DFT results

LMBJ gives Al4SSe5 [Cm] a me* of 0.62 m₀.
rev-vdW-DF2 predicts that F6LuRb3 [C2/m] has a me* of 0.50 m₀.
r2SCAN meta-GGA predicts that Cd2Zn3S3Se2 [Imm2] has a me* of 0.15 m₀.
vdW-DF2 gives Mg2SSe4TeZn4 [Cm] a me* of 0.13 m₀.
AK13 predicts that LiAgAlGaS4 [I-4] has a me* of 1.53 m₀.
rev-vdW-DF2 gives CaMo2O10Pb3 [Pmm2] a me* of 3.77 m₀.
r2SCAN+rVV10 gives Ca3InN3 [Cmcm] a me* of 0.21 m₀.
r2SCAN meta-GGA predicts that Br2I2LiMnNa [C2] (remark: doubtful: two programs disagree under PBEsol) has a me* of 4.10 m₀.